DFT results

Task: estimate the r2SCAN with HSE06 band edges result for interstitial Al in α-quartz GeO2 (P3121) (remark: a lower state may be missing; a further charge may be stable).
Answer: highest thermodynamically stable charge state 3 e and lower limit of the stable charge states 1 e

Task: estimate the transition-state theory on CCSD(T)//PBE0-D3(BJ) result for the gas-phase reaction SiMe3(NC4H8) + NH3 → SiMe3(NH2) + pyrrolidine (NC4H8: pyrrolidino) (remark: not checked against measurements; the barrier from the reactants' complex may be much higher).
Answer: log10 of the rate per molecule in s⁻¹ at a co-reactant partial pressure of 100 Pa and 200 °C -13.3, log10 of the rate per molecule in s⁻¹ at a co-reactant partial pressure of 100 Pa and 300 °C -10.6 and log10 of the rate per molecule in s⁻¹ at a co-reactant partial pressure of 100 Pa and 400 °C -8.7